Computed values

Within DFT (PBEsol), a (100)-oriented surface of C54 titanium disilicide (3.6 Å film) is found to have a surface energy of 2.2 J/m².
Within DFT-LDA, a (11-20)-oriented surface of SnGeSb2 [R3m] (7.3 Å film) is found to have a surface energy of 0.4 J/m².
Within DFT-LDA, a (100)-oriented surface of zirconium titanate [P21] (4.8 Å film) is found to have a surface energy of 1.5 J/m².
A (010)-oriented surface of GaAl2Sb3 [Imm2] (13.1 Å film) was studied in LAK (remark: doubtful: it includes the strain energy of another functional's geometry), where its surface energy equals 0.7 J/m².
Within PET-OMat-S (machine-learned potential), a (11-20)-oriented surface of HfMoN2 [P-6m2] (4.4 Å film) is found to have a surface energy of 1.8 J/m².
Within DFT (r2SCAN), the (001) surface of TaMoO4 [P21/c] (5.0 Å film) (remark: doubtful: it includes the strain energy of another functional's geometry) is found to have a surface energy of 1.5 J/m².
Within DFT (r2SCAN), the (110) surface of NiCuAl2 [P4/mmm] (8.3 Å film) (remark: doubtful: it includes the strain energy of another functional's geometry) is found to have a surface energy of 1.5 J/m².
Within vdW-DF-cx, a (100)-oriented surface of BaSrSi4 [I-4m2] (4.5 Å film) (remark: doubtful: it includes the strain energy of another functional's geometry) is found to have a surface energy of 1.1 J/m².